crystal & symmetry & system & measured & theory & remark & result \\
\hline
NbTiN2 & No. 187 & - & - & MACE-MPA-0 (machine-learned potential) & - & lowest optical phonon at the zone centre (negative if imaginary) 216.1 cm⁻¹ \\
CsRbAu2Se2 & - & (010) film, about 11 Å thick (on the ordered crystal's own axes) & - & RPBE & - & ionization potential 3.9 eV \\
V2H & C2/m & Cr substituting for V, 1 in 24 & - & r²SCAN+rVV10 & - & density of states within about 0.4 eV of the Fermi level 0.610 states/eV per atom \\
NiTiSi2 & No. 31 & (100) surface, thickness t = 9.5 Å & - & PBEsol & - & work function 4.4 eV \\
RhCu2 & I4/mmm & (001) surface, 5.5 Å film & - & PET-MAD-S 1.6 (machine-learned potential) & - & surface energy 1.8 J/m² \\
Co3Ge2Se2 & No. 166 & - & - & PBE & - & density of states within about 0.4 eV of the Fermi level 0.679 states/eV per atom \\
Al2CTe & No. 160 & neutral missing aluminum atom (v(Al)) (4-fold site), 28 atoms/cell & - & PBEsol & - & mean outward shift of the defect site's first shell of neighbours 0.248 Å; largest shift of a host atom 0.248 Å \\
CSi3 & No. 160 & (11-20) surface, thickness t = 6.7 Å & - & Tersoff (force field) & - & surface energy 1.4 J/m² \\
Al2CdO4 & No. 141 & copper dopant on a cadmium site (Cu(Cd)), sublattice concentration 1/4 & - & PBE & - & net spin moment of the cell 1 μB; largest spin moment on one atom 0.607 μB \\
Al4Ni3 & No. 12 & - & - & AM05 & doubtful: it includes the strain energy of another functional's geometry & energy of formation -0.3 eV per atom \\
ZnCdO2 & P-4m2 & - & - & vdW-DF & - & volume 15 Å³ per atom \\
ordered Mg0.5Zn0.5O & No. 123 & copper dopant on a zinc site (Cu(Zn)), -1.5% biaxial strain in the (001) plane, 1/8 doping & Mg0.5Zn0.5O (alloy): band gap 4.5 eV (film, metastable solid solution) & r²SCAN0 & doubtful & theoretical widest gap near the Fermi level 4.421 eV \\
CoMnAs & No. 25 & (100) surface, thickness t = 12.4 Å & - & LDA & - & net moment 1.0 μB per atom \\
CdZn2O3 & No. 36 & (100) surface, thickness t = 5.1 Å & - & r²SCAN+D4 & - & ionization potential 6.6 eV \\
1T-SnSSe & - & sheet, 1-layer & - & LDA & doubtful & ionization potential 6.2 eV \\
ordered Ga0.4Al0.6As0.6Sb0.4 & No. 8 & neutral missing antimony atom (v(Sb)) (next to 4 Al), 30-atom host supercell, chemical potentials taken from the elemental phases & - & r2SCAN & doubtful: it includes the strain energy of another functional's geometry & defect formation energy 3.2 eV \\